| formula | space group | system | theory | remark | result |
|---|---|---|---|---|---|
| Zn6Te5S | Cm | -1% biaxial strain in the (001) plane | r2SCAN+D3(BJ)+SOC | - | calculated Eg (direct) 1.159 eV |
| ReAlB4 | P6/mmm | - | MACE-MPA-0 (machine-learned potential) | without LO-TO splitting | highest-frequency Γ mode without LO–TO splitting 873 1/cm |
| ZrSnS4 | P3m1 | periodic 1/1 multilayer | TASK | - | calculated band-gap energy 1.8 eV |
| InAl7N5As2P | Pm | - | r2SCAN meta-GGA | - | density ρ 3.904 g/cc; mean nearest-neighbour distance 2.023 Å; a 6.017 Å; cell parameter along the b axis 3.481 Å; lattice constant c 11.26 Å; conventional-cell β 90.81 ° |
| Ga2Al2N3As | Pmm2 | - | HSE06 hybrid DFT | - | wavenumber of the lowest-lying optical phonon at the Brillouin zone centre (negative if imaginary) 99.45 1/cm |
| AlNb4 | I4/m | on the lattice of AlW4 | r2SCAN meta-GGA | - | calculated band-gap energy 0.0 eV |
| Tl2WO4 | I-42m | - | DFT (PBEsol) | - | hole effective mass (harmonic mean over directions) 0.890 m0 |
| Rb2In4IClBr4 | Cmmm | - | PET-MAD-S 1.6 (machine-learned potential) | - | enthalpy of formation -1.2 eV atom⁻¹ |
| Sc2GaAlN4 | P2/m | uniaxial [100] strain of -1% | r2SCAN meta-GGA | - | maximum distance from Sc to its first-shell neighbors 2.225 Å; average lateral strain 0.249 % |
| LiTaN2 | I-42d | - | PET-MAD-S 1.6 (machine-learned potential) | - | bulk modulus K 82 GPa |
| Mg2CdZnSe4 | P-4m2 | -2% biaxial strain in the (110) plane | r2SCAN meta-GGA | - | calculated band-gap energy 2.2 eV |
| Y2CoNiSe6 | R-3 | - | TM | - | mean atomic volume 19 Å³ per atom |
| Ti2Sn3S4Se6 | P3m1 | - | rVV10 | - | wavenumber of the lowest-lying optical phonon at the Brillouin zone centre (negative if imaginary) -82.78 1/cm |
| Cd3ZnSeTe3 | Pmm2 | - | DFT (PBEsol) | - | enthalpy of formation -0.4 eV atom⁻¹ |
| LiHfRhSi | F-43m | - | HSE06 hybrid DFT | - | average electron effective mass 0.84 m0 |
| ZnAlBS4 | I-4 | - | OFR2 | - | mean atomic volume 18 Å³ per atom |